compound; system; method; remark; smallest bond length d(Co–Co) [Å]; upper end of the Co–Co bond-length range [Å]; distance from surface Co to the bonded Cl atom of the adsorbate [Å]
bare Co(0001); "surface Co atom (bonded to 9 Co, and to Cl of the adsorbate; 0.1 Å above the adsorbate-free surface's top heavy atom; one of 2 alike) beside intact adsorbed MoO2Cl2, coverage 1.19 per nm²"; r2SCAN+rVV10; "partly dissociated, with a bond stretched by over 18%; at best metastable, as a reacted form is lower"; 2.40; 2.53; 2.39